SnS, sheet, +0.8% uniaxial strain along a shortest lattice vector
functional: LDA
ionization energy: 4.82 eV

Hf2ZrS2Se4, sheet, +2.25% uniaxial strain in its plane, at right angles to a shortest lattice vector
functional: optB86b-vdW
ionization energy: 5.94 eV

ordered W0.5Mo0.5S1.25Se0.75, atomically thin sheet, +2.4% in-plane uniaxial strain perpendicular to the shortest lattice vector
functional: HSE06@PBE
remark: doubtful
ionization energy: 5.47 eV

As2S3, atomically thin sheet
functional: PBE+D4
ionization energy: 5.73 eV

WMoS2Te2, sheet, +1% biaxial strain in its plane
functional: SCAN
ionization energy: 5.29 eV

ordered InTe0.25Se0.25S0.5, atomically thin sheet, +2% in-plane uniaxial strain perpendicular to the shortest lattice vector
functional: PBE
remark: doubtful
ionization energy: 5.90 eV

Sb2S3, atomically thin sheet
functional: PW91
ionization energy: 5.97 eV

ordered GeS0.5Se0.5, atomically thin sheet
functional: HSE06
ionization energy: 4.48 eV

Sc4S3Se3, sheet
functional: SCAN
ionization energy: 6.90 eV

HfSeO, atomically thin sheet, +1% in-plane biaxial strain
functional: HSE06@PBE
remark: doubtful
ionization energy: 3.98 eV

H2ZnO2, atomically thin sheet, +2% in-plane biaxial strain
functional: r²SCAN
ionization energy: 4.25 eV

BiSbS3, atomically thin sheet
functional: HSE06@PBE
remark: doubtful
ionization energy: 6.44 eV